First-principles data

| Crystal | Symmetry | Theory | Remark | Energy difference ΔE with respect to the R3̄ arrangement having 61% dissimilar-atom pairs [meV atom⁻¹] |
|---|---|---|---|---|
| LaYO₃ | R3, #146 | HSE | doubtful: a label or description may not fit the structure that was computed | 2.906 |